Simulation summary

* C7H14Ag2N4S2 (P-1, #2): HSE06 hybrid DFT calculated direct band gap 4.43 eV, calculated Eg (with SOC) 4.23 eV
* C10H9N (P21/c): HSE06 hybrid DFT calculated direct band gap 3.72 eV, calculated Eg (with SOC) 3.69 eV
* thortveitite-type copper(II) pyroarsenate: HSE06 hybrid DFT calculated direct band gap 4.25 eV
* Ca2MgSbO6 (P21/c): HSE06 hybrid DFT calculated direct band gap 0.29 eV
* Ba2Mn2AlF11 (P32, #145): HSE06 hybrid DFT calculated direct band gap 5.38 eV
* Cs2TlRuCl6 (Fm-3m, #225): HSE06 hybrid DFT calculated direct band gap 2.22 eV
* Cu2HgSnTeS3 (Cm, #8): HSE06 hybrid DFT calculated direct band gap 0.52 eV, calculated Eg (with SOC) 0.49 eV, calculated Eg^dir (with SOC) 0.49 eV
* CsVO2(SeO3) (P21, #4): HSE06 hybrid DFT calculated direct band gap 4.53 eV, calculated Eg (with SOC) 4.50 eV